First-principles data

Crystal & Symmetry & System & Theory & Remark & Result & measured \\
\hline
monoclinic Au4Cu5Zn & C2/m, No. 12 & - & r²SCAN & - & density of states within about 0.2 eV of the Fermi level 0.273 states/eV per atom & - \\
Sr2O5I & C2 & - & BEEF-vdW & - & density of states within about 0.2 eV of the Fermi level 0.447 states/eV per atom & - \\
(101) tetragonal Nb2MoGa2 surface & P4/mbm, No. 127 & 10.9 Å thick & r²SCAN & - & density of states within about 0.2 eV of the Fermi level 0.546 states/eV per atom & - \\
(010) orthorhombic HfSb2 surface & Pnnm, No. 58 & 11.2 Å thick & rev-vdW-DF2 & - & density of states within about 0.2 eV of the Fermi level 0.671 states/eV per atom & - \\
monoclinic ZrTaSnSe6 & Cm, No. 8 & sheet, 2L & vdW-DF-C09 & - & density of states within about 0.2 eV of the Fermi level 0.271 states/eV per atom & - \\
(110) cubic TiPdNiSn surface & F-43m, No. 216 & 6.6 Å thick & LDA & - & density of states within about 0.2 eV of the Fermi level 1.022 states/eV per atom & - \\
Mg3Ga & - & (111) film, ≈12-Å-thick layer & HSE06 & doubtful & density of states within about 0.2 eV of the Fermi level 0.336 states/eV per atom & - \\
orthorhombic YNiGe2 & Cmcm, No. 63 & - & SOGGA & - & density of states within about 0.2 eV of the Fermi level 0.411 states/eV per atom & - \\
(311) cubic Sr2Rh surface & Fm-3m, No. 225 & 10.9 Å thick & r²SCAN & doubtful: the cells may differ in a second way, such as a distortion that only some of them made, so their differences needn't come from the stated change & density of states within about 0.2 eV of the Fermi level 0.631 states/eV per atom & - \\
(100) tetragonal Ta3Mo5 surface & I4/mmm, No. 139 & 4.5 Å thick & HSE06 & doubtful & density of states within about 0.2 eV of the Fermi level 0.957 states/eV per atom & - \\
(100) orthorhombic Ta5Pt surface & Cmmm, No. 65 & 10.0 Å thick & r²SCAN+SOC & - & density of states within about 0.2 eV of the Fermi level 0.931 states/eV per atom & - \\
Mg6Pt2Ag & P-3m1 & (10-11) surface, 3.6 Å film & HSE06 & doubtful & density of states within about 0.2 eV of the Fermi level 0.273 states/eV per atom & - \\
Sc2RuSn & - & (110) film, approximately 9 Å thick, indexed in the unit cell of the ordered structure & HSE06 & - & density of states within about 0.2 eV of the Fermi level 0.543 states/eV per atom & - \\
Ti3In & - & (001) film, approximately 10 Å in thickness, {10-10}-oriented with respect to the parent hexagonal axes & HSE06 & - & density of states within about 0.2 eV of the Fermi level 0.624 states/eV per atom & - \\
(10-10) trigonal Ta2Nb surface & P-3m1, No. 164 & 12.0 Å thick & LDA (VWN) & - & density of states within about 0.2 eV of the Fermi level 1.484 states/eV per atom & - \\
tetragonal YMn2Si2 & I4/mmm, No. 139 & - & TM & - & density of states within about 0.2 eV of the Fermi level 0.533 states/eV per atom; spin polarisation near the Fermi level -21.72 %; largest spin moment on one atom 1.919 μB & ordered moment = 2.4 μB (for Mn) \\